Simulation summary

With r2SCAN+rVV10, we obtain for the band of the C-H stretch of CH3 bonded to two Mo and Pt (the 2nd highest in wavenumber of 3 such; one mode per cell) at the reacting site after the step Pt(MeCp)Me3 → Pt(MeCp)Me2* + Me* on adsorbate-free Mo(110) (cell covering 1.1 square nanometres) (remark: other bonds also changed, which the equation doesn't show; the product may have lower forms) an average length of the stretching bonds of 1.105 Å and a Cartesian IFC between the bonded atoms in the bond direction of 27.3 eV/Å².